Calculated properties

SiH3SiH2 adsorbed on Ru(0001) precovered with 11.8 F per nm², 1.02 nm² cell by rev-vdW-DF2 (remark: an adsorbed state may be short-lived) -> minimum bond length from adsorbed-species silicon to surface ruthenium 2.40 Å, minimum bond length from adsorbed-species hydrogen to surface ruthenium 1.76 Å, largest Si-H bond length inside the adsorbate 1.67 Å, Si–Si bond distance in the adsorbate 2.36 Å